Calculated properties

PET-OMat-S (machine-learned potential) run on Ti4CuAl3 in P4/mmm, Sn_Al defect (site 2 of 2), 1-in-12 replacement finished: substitution energy E_sub = 0.30 eV
HSE06 run on AuSnBi in P3m1, Li_Sn defect, 1-in-9 replacement (remark: doubtful: it includes the strain energy of another functional's geometry) finished: substitution energy E_sub = -0.31 eV
r²SCAN+SOC run on Cu7Ge in Fm-3m, Sn_Ge defect, 1-in-4 replacement finished: substitution energy E_sub = 0.33 eV
LDA run on Ag2BiO3 in Pnn2, Hg_Ag defect (3-fold site), 1-in-8 replacement (remark: doubtful: it includes the strain energy of another functional's geometry) finished: substitution energy E_sub = -0.58 eV
PBEsol run on CaMg6Cu6 in C2/m, Zn_Cu defect (site 2 of 2), 1-in-12 replacement finished: substitution energy E_sub = -0.18 eV
SevenNet-0 (machine-learned potential) run on strontium oxyorthosilicate (Sr3SiO5) in P4/ncc, Bi_Sr defect (6-fold site), 1-in-12 replacement finished: substitution energy E_sub = 4.86 eV
PBEsol run on MgY2Al in P4/mmm, Ga_Al defect, 1-in-8 replacement finished: substitution energy E_sub = -0.32 eV
optB88-vdW run on Sn3Sb4 in C2/m, Ga_Sn defect (site 1 of 3), 1-in-18 replacement (remark: doubtful: it includes the strain energy of another functional's geometry) finished: substitution energy E_sub = -0.10 eV
r2SCAN run on NaCa2AgBr6 in R3, In_Ca defect (site 1 of 2), 1-in-6 replacement finished: substitution energy E_sub = 4.77 eV
PBEsol run on Ga5P4Sb in Cm, Cd substituting for Ga (site 3 of 5), 1 in 15 finished: substitution energy E_sub = 0.84 eV
HSE06 run on WAl5 in P6322, Ir_Al defect (site 3 of 3), 1-in-30 replacement (remark: doubtful: it includes the strain energy of another functional's geometry) finished: substitution energy E_sub = -1.01 eV
r2SCAN run on HfPdNiAl in P63mc, Au_Ni defect, 1-in-8 replacement finished: substitution energy E_sub = -0.04 eV